Simulation summary

r2SCAN gives rhombohedral Sr3TeO6 (strontium orthotellurate) (R-3, #148) a density of 4.99 g/cm³ and a cohesive energy of 4.99 eV/atom.